Computed values

r²SCAN run on Sr2MnHfS5 (No. 36) finished: net magnetic moment μ = 0.0 Bohr magnetons per atom